DFT results

Calculations on Sc<sub>2</sub>Te (C2/m) with PET-MAD-S 1.6 (machine-learned potential) yield a volume of 26 Å³ per atom.